DFT results

[r2SCAN] Cl diffusion along the Σ3 (112)[1-10] symmetric tilt grain boundary in fcc Rh (remark: this method missed its lab check; may depend on the cell's width): migration energy of the Cl interstitial or interstitialcy along [11-1] = 2.34 eV